{"formula": "triclinic TaNb2WO8", "sg": "P-1, triclinic", "case": "-3% uniaxial strain along [010]", "xc": "r²SCAN", "longest O–X distance (X = first-shell neighbor) [Å]": 2.094, "strain averaged over the two transverse directions [%]": 0.758}
{"formula": "monoclinic silicon dioxide", "sg": "C2/c, monoclinic", "case": "-0.75% biaxial strain in the (001) plane", "xc": "GGA-PBE", "longest O–X distance (X = first-shell neighbor) [Å]": 1.637, "(001) out-of-plane strain [%]": -0.078}
{"formula": "monoclinic sodium chromite", "sg": "C2/m, monoclinic", "case": "at 4 GPa", "xc": "GGA-PBEsol", "longest O–X distance (X = first-shell neighbor) [Å]": 1.992, "change in cell volume [%]": -2.850}
{"formula": "monoclinic YLuSi2O7", "sg": "C2, monoclinic", "case": "-1.6% biaxial strain in the (001) plane", "xc": "GGA-PBE", "longest O–X distance (X = first-shell neighbor) [Å]": 1.647, "(001) out-of-plane strain [%]": 1.764}
{"formula": "monoclinic ordered Zr0.5Ti0.5O2", "sg": "P21/m, monoclinic", "case": "at 5 GPa", "xc": "GGA-PBE", "longest O–X distance (X = first-shell neighbor) [Å]": 2.134, "change in cell volume [%]": -3.456}
{"formula": "orthorhombic Ge2N2O", "sg": "Cmc21, orthorhombic", "case": "-3.6% biaxial strain in the (100) plane", "xc": "GGA-PBEsol", "longest O–X distance (X = first-shell neighbor) [Å]": 1.781, "(100) out-of-plane strain [%]": 1.504}
{"formula": "orthorhombic H2SeO4", "sg": "P212121, orthorhombic", "xc": "r2SCAN+D3(BJ)", "longest O–X distance (X = first-shell neighbor) [Å]": 1.624}
{"formula": "monoclinic silver(I) carbonate", "sg": "C2/m, monoclinic", "case": "at 7.5 GPa", "xc": "r²SCAN", "longest O–X distance (X = first-shell neighbor) [Å]": 1.289, "change in cell volume [%]": -10.36}
{"formula": "vaterite calcium carbonate (Ama2 model)", "case": "at 2.5 GPa", "xc": "GGA-PBE", "longest O–X distance (X = first-shell neighbor) [Å]": 1.299, "change in cell volume [%]": -4.389}
{"formula": "orthorhombic MgZn2O3", "sg": "Imm2, orthorhombic", "case": "at 20 GPa", "xc": "r²SCAN", "longest O–X distance (X = first-shell neighbor) [Å]": 1.912, "change in cell volume [%]": -10.46}
{"formula": "triclinic K4PbO4", "sg": "P-1, triclinic", "case": "at 1 GPa", "xc": "r²SCAN", "longest O–X distance (X = first-shell neighbor) [Å]": 2.090, "change in cell volume [%]": -2.675}
{"formula": "monoclinic aluminium tantalate", "sg": "C2/m, monoclinic", "case": "+0.75% biaxial strain in the (001) plane", "xc": "GGA-PBE", "longest O–X distance (X = first-shell neighbor) [Å]": 2.174, "(001) out-of-plane strain [%]": -0.433}
{"formula": "M'-type yttrium tantalate", "case": "+3% biaxial strain in the (100) plane", "xc": "GGA-PBEsol", "longest O–X distance (X = first-shell neighbor) [Å]": 2.002, "(100) out-of-plane strain [%]": -2.016}
{"formula": "orthorhombic GeSi2O6", "sg": "C222, orthorhombic", "case": "+0.5% uniaxial strain along [010]", "xc": "GGA-PBE", "longest O–X distance (X = first-shell neighbor) [Å]": 1.760, "strain averaged over the two transverse directions [%]": -0.164}
{"formula": "orthorhombic SnSi2O6", "sg": "C222, orthorhombic", "case": "-1% uniaxial strain along [010]", "xc": "LDA", "longest O–X distance (X = first-shell neighbor) [Å]": 1.604, "strain averaged over the two transverse directions [%]": 0.329}
{"formula": "orthorhombic CuBiO2", "sg": "Immm, orthorhombic", "case": "-1.5% biaxial strain in the (010) plane", "xc": "r²SCAN", "longest O–X distance (X = first-shell neighbor) [Å]": 1.810, "(010) out-of-plane strain [%]": 0.779}